r²SCAN predicts that orthorhombic Mg₂ZnO₃ (Immm) has a self-trapped hole (STH) binding energy of 0.42 eV and a hole polaron level depth (ε_pol − E_VBM) of 1.12 eV.